Relaxed structures from a DFT study of C on Si's site near the interface of SiO2 on 4H-SiC(1-100)

They can include metastable forms and reference structures, such as a clean host or a free molecule. Learned potentials proposed many of the starting structures, and made any amorphous part.

A periodic cell (C161H8O138Si223, charge -1, net moment 1 μB), relaxed in HSE06:
530
Lattice="12.3112 10.0772 0 -12.3112 10.0772 0 -0.1149 0.7693 25.09" pbc="T T T"
Si -4.68 5.168 0.187
Si 4.533 5.28 0.191
C -4.539 7.074 0.205
C 7.771 7.073 0.209
C -7.699 7.195 0.169
C 4.613 7.193 0.165
H -9.27 10.029 0.191
H 3.038 10.027 0.187
Si -4.681 15.245 0.198
Si 4.531 15.36 0.188
Si 1.485 5.291 0.33
C 1.494 7.181 0.253
Si 1.482 15.37 0.329
C 1.495 17.26 0.252
Si -1.559 5.144 0.369
C -1.563 7.037 0.383
Si -1.561 15.221 0.373
C -1.564 17.113 0.383
Si 3.032 2.784 1.135
C -3.158 4.541 1.139
Si -9.25 7.762 1.145
Si -6.139 7.772 1.066
Si 3.062 7.761 1.142
Si 6.171 7.77 1.065
Si 6.098 12.769 1.148
Si 3.03 12.863 1.134
C -3.157 14.618 1.146
C -6.23 14.655 1.064
C 6.08 14.655 1.055
Si -0.012 2.647 1.173
Si -3.124 2.695 1.24
C -0.007 4.534 1.187
C 3.04 4.678 1.198
Si -3.093 7.756 1.213
Si -0.026 7.757 1.2
Si 9.218 7.755 1.214
C -9.263 9.63 1.213
C -0.073 9.636 1.212
C 3.046 9.629 1.211
C -6.139 9.655 1.179
C -3.116 9.652 1.201
C 6.171 9.654 1.175
C 9.195 9.651 1.199
Si -0.014 12.724 1.175
Si -6.21 12.77 1.157
Si -3.124 12.773 1.247
C -0.008 14.611 1.189
C 3.037 14.756 1.196
Si -0.026 17.836 1.199
C -0.072 19.714 1.212
C 1.534 2.086 2.04
Si -7.715 10.28 2.038
Si 4.595 10.279 2.034
C -7.756 12.179 2.016
C 1.532 12.163 2.041
C 4.553 12.179 2.011
C -1.566 2.079 2.081
Si -10.808 10.27 2.057
Si -4.644 10.267 2.109
Si -1.585 10.262 2.113
Si 1.503 10.27 2.056
Si 7.666 10.266 2.104
Si 10.726 10.262 2.111
C -4.675 12.163 2.084
C -1.565 12.156 2.086
C 7.633 12.162 2.074
Si -6.2 5.217 2.88
Si -3.132 5.21 2.924
Si 6.113 5.216 2.886
C -6.161 7.116 2.861
C 3.056 7.137 2.928
C 6.151 7.115 2.861
Si -3.131 15.288 2.931
C 3.055 17.215 2.929
Si -0.026 5.198 2.959
Si 3.048 5.25 2.961
C -3.103 7.106 2.959
C -0.024 7.099 2.955
Si -0.027 15.277 2.961
Si 3.045 15.328 2.959
C -3.102 17.184 2.961
C -0.024 17.177 2.955
Si -1.57 2.701 3.84
Si 1.515 2.704 3.824
C -4.67 4.593 3.804
C -1.585 4.589 3.819
C 1.513 4.594 3.848
C 4.588 4.599 3.813
Si -4.648 7.735 3.822
Si -1.564 7.73 3.846
Si 1.514 7.745 3.834
Si 7.663 7.733 3.822
Si -7.707 7.752 3.793
Si 4.605 7.75 3.791
C -10.81 9.633 3.832
C -7.715 9.64 3.815
C 1.5 9.633 3.831
C 4.595 9.639 3.811
Si -7.74 12.786 3.809
Si -4.66 12.782 3.844
Si -1.569 12.779 3.846
Si 1.513 12.783 3.825
Si 4.569 12.786 3.804
Si 7.648 12.782 3.832
C -4.668 14.67 3.813
C -1.583 14.667 3.826
C 4.585 14.677 3.809
Si -1.563 17.807 3.849
Si 1.514 17.823 3.836
C -4.643 9.623 3.86
C -1.575 9.619 3.865
C 7.666 9.621 3.855
C 10.736 9.619 3.863
C 1.512 14.672 3.85
Si -0.03 0.183 4.731
C -0.029 2.079 4.709
Si -9.263 10.26 4.71
Si -6.189 10.264 4.721
Si -3.108 10.258 4.745
Si -0.031 10.26 4.731
Si 3.047 10.259 4.706
Si 6.121 10.262 4.715
Si 9.201 10.257 4.739
C -9.266 12.156 4.704
C -6.2 12.157 4.7
C -3.111 12.155 4.724
C -0.029 12.157 4.716
C 3.043 12.156 4.703
C 6.108 12.156 4.691
C 9.194 12.154 4.709
Si -4.66 5.226 5.587
Si -1.58 5.222 5.599
Si 1.504 5.223 5.622
Si 4.586 5.224 5.591
C -7.718 7.123 5.577
C -4.65 7.117 5.595
C -1.571 7.113 5.613
C 1.509 7.118 5.612
C 4.596 7.121 5.575
C 7.663 7.115 5.595
Si -4.658 15.3 5.598
Si -1.578 15.3 5.606
Si 1.501 15.302 5.625
Si 4.583 15.304 5.587
C -1.568 17.19 5.617
C 1.508 17.196 5.615
Si -0.04 2.702 6.484
C -3.117 4.594 6.474
C -0.049 4.592 6.493
C 3.05 4.594 6.495
Si -6.185 7.746 6.48
Si -3.11 7.742 6.495
Si -0.037 7.739 6.505
Si 3.056 7.737 6.486
Si 6.128 7.74 6.48
C -9.268 9.629 6.485
C -6.186 9.632 6.488
C -3.103 9.63 6.51
C -0.034 9.628 6.501
C 3.042 9.627 6.481
C 6.124 9.628 6.483
C 9.205 9.627 6.502
Si -9.273 12.779 6.477
Si -6.195 12.779 6.471
Si -3.107 12.78 6.498
Si -0.039 12.782 6.49
Si 3.036 12.78 6.475
Si 6.115 12.779 6.459
Si 9.196 12.78 6.479
C -6.197 14.667 6.475
C -3.111 14.669 6.487
C -0.047 14.671 6.503
C 3.047 14.671 6.497
C 6.112 14.667 6.463
Si -3.109 17.817 6.496
Si -0.034 17.818 6.511
Si 3.055 17.819 6.491
C -0.034 19.705 6.501
C 4.58 12.15 7.325
C -7.731 12.156 7.335
C 7.653 12.154 7.343
C -1.581 2.084 7.366
C 1.493 2.077 7.354
Si -10.808 10.262 7.385
Si -7.73 10.262 7.367
Si -4.647 10.263 7.379
Si -1.564 10.263 7.401
Si 1.503 10.258 7.38
Si 4.581 10.254 7.359
Si 7.664 10.26 7.37
Si 10.742 10.263 7.393
C -4.651 12.155 7.354
C -1.564 12.162 7.397
C 1.492 12.153 7.359
C -6.179 7.117 8.246
C 6.137 7.111 8.246
Si -6.201 15.297 8.249
Si 6.11 15.301 8.232
Si -3.115 5.229 8.254
Si -0.059 5.22 8.277
Si 3.049 5.216 8.285
C -3.111 7.121 8.268
C -0.048 7.114 8.281
C 3.058 7.112 8.266
Si -3.11 15.302 8.268
Si -0.056 15.301 8.29
Si 3.045 15.299 8.286
C -3.107 17.193 8.267
C -0.041 17.194 8.292
C 3.055 17.194 8.274
Si -1.586 2.712 9.147
Si 1.478 2.689 9.131
C -4.668 4.593 9.085
C 1.484 4.58 9.132
Si -7.7 7.74 9.149
Si 1.506 7.734 9.142
C -7.728 9.623 9.128
C -4.639 9.634 9.148
C 4.588 9.605 9.122
C 7.672 9.628 9.138
Si -7.737 12.783 9.098
Si -4.656 12.783 9.124
Si 1.481 12.765 9.131
Si 4.581 12.773 9.079
Si 7.65 12.782 9.111
C -4.66 14.669 9.099
C -1.602 4.605 9.189
C 4.594 4.593 9.182
Si -4.647 7.75 9.153
Si -1.587 7.743 9.184
Si 4.616 7.721 9.15
Si 7.668 7.743 9.152
C -10.814 9.634 9.162
C -1.559 9.633 9.175
C 1.496 9.62 9.154
C 10.746 9.632 9.165
Si -1.564 12.787 9.188
C -1.591 14.678 9.216
C 1.483 14.658 9.152
C 4.598 14.665 9.164
Si -1.588 17.823 9.184
Si 1.509 17.826 9.162
C -6.207 12.147 9.95
C 3.044 12.102 9.912
C 6.098 12.139 9.945
C -9.269 12.152 9.944
C -0.067 2.096 10.034
Si 3.054 10.195 10.023
Si -9.262 10.251 10.035
Si -6.195 10.269 10
Si -3.1 10.273 10.045
Si 6.121 10.255 9.987
Si 9.21 10.271 10.035
C -3.118 12.156 10.015
C 9.178 12.154 9.996
Si -0.027 10.261 10.086
C -0.02 12.166 10.108
Si -0.037 20.352 10.082
Si -4.674 5.234 10.831
Si -4.671 15.306 10.849
Si 1.462 5.221 10.891
C -7.653 7.114 10.93
C -4.642 7.134 10.933
C 1.5 7.109 10.898
C 4.666 7.1 10.931
C 7.675 7.13 10.933
Si 1.475 15.312 10.919
C 1.514 17.203 10.935
Si -1.605 5.248 11.001
Si 4.634 5.208 11.01
C -1.607 7.143 10.991
Si -1.607 15.331 11.026
Si 4.639 15.298 10.974
C -1.609 17.22 10.986
Si 3.028 12.767 11.603
Si 6.055 12.746 11.695
Si -9.327 12.774 11.699
Si -6.259 12.751 11.705
C 3.028 14.655 11.732
C -3.203 4.559 11.76
C 2.993 4.629 11.791
Si 3.088 7.591 11.785
Si -0.024 7.743 11.797
Si -6.147 7.818 11.832
Si 6.171 7.795 11.832
C 3.068 9.505 11.815
C -9.236 9.579 11.803
C -6.189 9.688 11.767
C -3.093 9.69 11.83
C 6.131 9.67 11.75
C 9.213 9.695 11.822
Si -3.108 12.761 11.789
Si 9.195 12.757 11.768
C -6.104 14.621 11.845
C -3.204 14.643 11.798
C 6.197 14.619 11.836
Si -0.041 17.842 11.804
Si 3.107 17.79 11.781
Si -0.047 2.72 11.854
C -0.063 4.621 11.867
Si -3.142 7.815 11.864
C -0.02 9.611 11.88
Si -0.016 12.821 11.925
C -0.054 14.719 11.929
Si -3.142 17.898 11.862
C -0.039 19.691 11.87
C 1.496 1.971 12.444
Si 4.585 10.257 12.644
Si 7.643 10.334 12.646
C 1.614 12.113 12.648
C -7.795 12.207 12.599
C -4.706 12.195 12.614
C 4.506 12.152 12.574
C 7.59 12.198 12.609
C -1.6 2.08 12.678
Si -10.759 10.249 12.682
Si 1.57 10.203 12.686
Si -7.739 10.327 12.675
Si -4.67 10.335 12.657
C -1.579 12.155 12.708
Si -1.549 10.282 12.782
Si 10.76 10.288 12.782
O -3.619 4.937 13.117
O -3.647 15.033 13.146
C 2.955 5.248 13.231
O 3.229 6.65 13.155
O 3.287 16.99 13.22
O 0.008 7.058 13.284
O -0.089 17.174 13.3
Si 2.986 15.405 13.433
Si 0.221 5.453 13.526
O -5.921 7.515 13.459
O 6.394 7.511 13.462
O -3.336 7.563 13.495
Si -5.189 14.506 13.518
Si 7.151 14.518 13.488
O -3.335 17.658 13.496
Si 0.077 15.587 13.612
H -1.627 2.491 13.696
H -1.65 12.543 13.732
O 1.755 5.133 13.911
O 2.125 12.584 13.931
O -4.967 12.901 13.854
O 7.308 12.909 13.851
O 3.904 4.615 13.996
H 4.644 9.826 14.055
H -7.685 9.854 14.074
Si 3.764 12.845 14.109
O -10.614 9.596 14.161
O -4.688 9.733 14.175
O 1.73 9.731 14.226
O 7.608 9.746 14.166
Si -8.496 13.002 14.165
O 1.561 15.317 14.174
Si -4.644 8.11 14.322
Si 7.667 8.123 14.32
O 3.994 14.469 14.306
O -1.465 9.813 14.353
O 10.831 9.832 14.362
O -9.954 12.478 14.434
O -5.69 5.125 14.812
O -0.692 5.063 14.797
O -5.805 15.113 14.847
O -0.906 15.201 14.835
O -7.537 12.671 15.416
O 4.226 12.166 15.474
Si 1.783 19.048 15.629
O 2.865 7.776 15.711
Si 1.805 9.01 15.664
O 2.811 17.781 15.746
O -4.619 7.841 15.917
O 7.685 7.873 15.915
Si -1.082 9.43 15.883
Si -1.087 19.503 15.887
O 0.278 8.54 15.976
O 0.257 18.591 15.978
Si -0.838 4.685 16.357
Si -0.881 14.806 16.401
Si 6.163 15.237 16.354
Si -6.11 15.288 16.421
O -1.185 3.111 16.455
O -7.19 6.395 16.483
O 5.207 6.493 16.505
O -1.236 13.23 16.484
O -2.314 8.716 16.615
O -2.326 18.798 16.625
O -9.965 10.092 16.668
O 2.326 10.11 16.749
Si -8.285 7.523 16.814
Si 4.052 7.558 16.811
O -0.751 10.74 16.751
O 11.586 10.708 16.779
Si 4.271 12.919 16.905
Si -7.91 13.058 16.927
O 5.567 13.853 16.944
O -2.077 5.456 17.05
O -7.629 9.018 17.017
O -4.634 15.372 17.01
O 3.067 3.878 17.097
O 4.676 9.06 17.084
O 3.041 13.942 17.112
O 0.571 15.024 17.114
O 0.561 4.933 17.163
O -4.782 5.256 17.158
Si -3.764 8.362 17.227
Si 8.529 8.388 17.233
O -1.998 15.604 17.232
O -6.718 14.074 17.317
Si -0.512 2.039 17.457
Si -0.557 12.136 17.459
Si -8.645 10.177 17.606
O 1.032 2.422 17.731
Si 3.638 10.168 17.709
O -8.014 11.658 17.746
O 0.994 12.516 17.704
Si 1.648 3.917 17.832
Si 1.615 14.007 17.835
Si -3.427 5.527 17.944
O 4.244 11.658 17.921
O -4.501 9.628 17.979
O 7.797 9.665 17.97
Si -3.422 15.649 17.991
O 3.289 7.147 18.189
O 3.31 17.224 18.224
O -3.577 7.127 18.297
O -3.637 17.245 18.331
O -1.199 2.131 18.913
O -1.218 12.214 18.921
O -3.383 4.373 19.102
O -9.031 9.673 19.105
O -3.461 14.475 19.128
O 3.238 9.625 19.184
O 1.903 4.32 19.38
O 1.873 14.4 19.378
Si 3.366 8.043 19.535
Si -8.939 8.107 19.526
Si -4.272 10.22 19.505
Si 8.026 10.232 19.504
O -2.702 9.817 19.649
O 9.593 9.821 19.652
O -4.409 11.883 19.774
O 7.903 11.894 19.775
O 4.837 7.785 20.143
O -7.486 7.843 20.17
Si -3.753 13.356 20.295
Si 8.59 13.357 20.281
O 2.111 7.656 20.448
O -0.584 8.202 20.364
O 2.096 17.832 20.429
O -0.604 18.278 20.359
Si -0.992 2.185 20.512
O -5.276 9.345 20.489
O 7.017 9.344 20.475
Si -1.009 12.275 20.522
Si -1.613 9.409 20.766
Si -1.629 19.485 20.765
Si 1.256 4.353 20.855
Si 1.245 14.446 20.861
O 0.232 3.111 21
O 0.447 5.76 21.02
O 0.205 13.217 21.007
O 0.474 15.871 21.012
Si 0.651 17.483 21.047
O -2.372 2.829 21.054
Si 0.648 7.369 21.058
Si -6.189 8.106 21.084
Si 6.118 8.092 21.07
O -0.766 10.765 21.067
O 11.542 10.753 21.067
O -2.391 12.915 21.056
O -5.375 6.708 21.252
O 6.946 6.705 21.259
O -4.518 14.28 21.43
O 7.817 14.299 21.397
O 2.457 4.158 21.959
O -2.598 8.994 21.969
O 9.698 8.985 21.967
O 2.45 14.237 21.957
Si -4.498 5.672 22.154
Si -4.505 15.74 22.169
O -3.062 6.451 22.351
O -3.064 16.514 22.362
O 5.486 8.366 22.527
O 0.655 7.89 22.576
O -6.805 8.371 22.55
O 0.654 17.984 22.572
Si -2.918 7.906 23.083
O -9.367 8.985 23.144
O 2.939 8.986 23.145
Si -2.924 17.975 23.084
Si 2.75 4.514 23.507
Si 2.744 14.594 23.506
Si -7.83 8.942 23.635
Si 4.478 8.938 23.627
O -4.979 5.476 23.707
Si 1.409 8.791 23.662
O -11.545 10.303 23.707
O 0.757 10.295 23.704
O -4.988 15.553 23.72
Si 1.414 18.874 23.662
O 4.097 5.424 23.773
O -7.343 10.506 23.765
O 4.971 10.499 23.758
O 4.091 15.505 23.77
O 1.463 5.421 23.923
O -4.29 8.248 23.927
O 8.015 8.241 23.928
O -1.821 10.948 23.92
O 10.494 10.945 23.919
O -4.663 10.981 23.886
O 7.65 10.978 23.884
O 1.457 15.499 23.922
H -1.624 5.503 24.047
O -1.647 8.115 24.07
H -1.627 15.576 24.052
O -1.651 18.19 24.069
Si -0.328 1.036 24.587
O 2.865 3.267 24.58
Si -0.331 11.11 24.588
Si -6.136 11.2 24.58
Si 6.175 11.197 24.575
Si -3.242 11.286 24.629
Si 9.071 11.283 24.626
O 2.86 13.347 24.578
O -0.091 2.652 24.785
O -0.092 12.727 24.787
O -6.346 12.807 24.768
O 5.96 12.803 24.761
O -3.23 12.905 24.837
O 9.082 12.903 24.831
